DFT results

compound, symmetry, case, theory, remark, result
"Pca2₁ HfO2 with 6.25% Y on cation sites, compensated by vacancies on 1.56% of O sites", -, "fully relaxed at zero stress, one Hf30Y2O63 special quasirandom structure, uniform switching path that exchanges the polar and spacer layers", r²SCAN, not checked against measurements; another path to the same state is lower, switching barrier 69.2 meV per formula unit
"Si(001) 2×1 surface, H-terminated away from the reaction site, with one C atom immediately beneath the site", -, "reaction Cl* + H* → HCl(g) (recombinative desorption) at neighbouring atoms of two dimers in one row (Si-Cl and Si-H), lateral cell area of 2.36 nm²", r²SCAN+rVV10, not checked against measurements, "reaction energy (to the separated products) 3.27 eV; reaction energy (to the adsorbed products, before desorption) 3.03 eV; desorption energy of the gaseous product 0.24 eV"
gas-phase reaction HF + SiH(NH2)3 → H2 + SiF(NH2)3, -, second reactant: a molecular model of a hydride on nitride; surface modeled: silicon nitride, ωB97X-D3(BJ), -, H-H distance (new bond in the first product) 0.76 Å; H-H Mayer bond order (new bond in the first product) 1.00; Si-F distance (new bond in the second product) 1.61 Å; Si-F Mayer bond order (new bond in the second product) 1.09; Hirshfeld charge on the Si in the second product 0.50 e
In–O bond cleavage in In(OH)2(H2O)-OIn(OH)2(H2O) (a cluster model of In2O3) by HF2⁻ in aqueous solution, -, "pathway with the entering group first bound to the metal, at 1 M etchant with 3 more explicit waters", r²SCAN-D4/SMD//B3LYP-D4, "this method missed its lab check; includes the metal's uptake of water; the metal may hold too few waters; forms with a further bridge, which can be much lower, were left out", "Gibbs energy of the reactant complex relative to the separated reactants (25 °C) -41.9 kJ/mol; Gibbs energy of the first transition state relative to the separated reactants (In-F forms, 25 °C) -38.1 kJ/mol; Gibbs energy of the first intermediate relative to the separated reactants (with the bond whole and a new group other than water on the metal, 25 °C) -78.2 kJ/mol; Gibbs energy of the second transition state relative to the separated reactants (In-F forms, 25 °C) -59.7 kJ/mol; Gibbs energy of the second intermediate relative to the separated reactants (with the bond whole and a new group other than water on the metal, 25 °C) -97.4 kJ/mol; Gibbs energy of the third transition state relative to the separated reactants (In-O breaks, 25 °C) -63.0 kJ/mol"
second transition state in the aqueous cleavage of the Si-H bond of SiHF2-H by OH⁻, -, "3 further explicit waters, etchant at 1 mol/L, associative path; at this point: Si-H breaks", ωB97M-V/SMD//B3LYP-D4, -, Si-H Wiberg bond order (bond to the leaving group) 0.13; intrinsic atomic orbital charge on the central Si 1.74 e; intrinsic atomic orbital charge on the leaving H -0.56 e
BN, F-43m, interstitial As, G₀W₀@r²SCAN + r²SCAN relaxation energies, a lower state may be missing; not converged with the cell's size; an unsure finite-size correction; the host's gap may be too narrow; the guest may have taken a host atom's site; a doubtful quasiparticle; not checked against measurements, transition level above valence band (+3/+1) 1.91 eV
ZrGa, I41/amd, r2SCAN structure, LAK + Boltzmann transport with a constant relaxation time, the same calculation in r2SCAN missed its lab check on Hall coefficients for a constant mean free path; the mean Hall coefficient's sign depends on the scattering that is assumed; so anisotropic that a polycrystal's value can lie far from the mean, ordinary weak-field Hall coefficient at 295 K (negative if electron-like) (field along a) 0.775 ×10⁻¹⁰ m³/C; ordinary weak-field Hall coefficient at 295 K (negative if electron-like) (field along c) 0.830 ×10⁻¹⁰ m³/C; ordinary weak-field Hall coefficient at 295 K (negative if electron-like) (averaged over directions) 0.793 ×10⁻¹⁰ m³/C
"Si(nPr)Cl3 adsorbed on Mo(110), with half a layer of O in threefold hollows (2×1)", -, "coverage 0.89 per nm², reacted: split into SiC3H7Cl2 (on O) and Cl (on Mo), 1 Si-Cl bond opened", rev-vdW-DF2, not checked against measurements; other products may be lower, reactive adsorption energy from the gas (negative if exothermic) -1.96 eV
gaseous PMe2(NCO), -, name: (isocyanato)dimethylphosphine, CCSD(T)//ωB97X-D3(BJ), not checked against measurements; the ion is at best metastable, anion vertical detachment energy (the anion is in loosely held pieces) 4.06 eV
asymmetric 22.6° grain boundary (13 -11 3)/(7 13 -9) (Σ13) in fluorite CoSi2, -, -, RPBE, not checked against measurements, grain boundary energy 0.91 J/m²
amorphous organosilica (SiCOH) with a quarter of its siloxane linkages replaced by Si-CH2-Si (represented by Si32C16O48H32), -, "reaction Si-O + H2 → Si-H + H-O of one molecule with one Si-O bond, single site chosen for a low-energy transition state: bond length 1.63 Å, Si under attack with 3 O and 1 C neighbors, departing O with 2 Si neighbors and a bond angle of 127°", r²SCAN+rVV10, not checked against measurements; the glass is a bond-switching model, energy of the molecule beside the bond before it reacts (relative to the free gas and the empty glass) -0.07 eV
amorphous oxide with a metal composition of In:Ga:Zn = 4:1:1, -, "In atom (bonded to 6 O at 2.10 to 2.33 Å), non-defective cell, melt-quench realization 1", LAK on r²SCAN geometries, "such values missed their lab check, which had only other elements; a learned potential made the glass; the sign means little, as η is near 1", quadrupole coupling C_Q of ¹¹⁵In 161 MHz